Computed values

Ge on Hf's site near the interface of monoclinic HfO2(001) on amorphous SiO2, 0.5 Å into the monoclinic HfO2 from interface 2, at a site bonded to 7 O by HSE06 (remark: one site in one model; a metastable level; this method missed its lab check) -> transition level above valence band of monoclinic HfO2 (0/-1) 4.58 eV, transition level below conduction band of monoclinic HfO2 (0/-1) 1.10 eV, transition level above valence band of amorphous SiO2 (0/-1) 5.19 eV, transition level below conduction band of amorphous SiO2 (0/-1) 2.28 eV, transition level above valence band of monoclinic HfO2 (-1/-2) 3.77 eV, transition level below conduction band of monoclinic HfO2 (-1/-2) 1.91 eV